DFT results

Na5NpO6 (C2/m); GGA-PBEsol; static dielectric constant 12
CaCd2P2 (P-3m1), -2% biaxial strain in the (0001) plane; GGA-PBEsol (remark: doubtful); static dielectric constant 21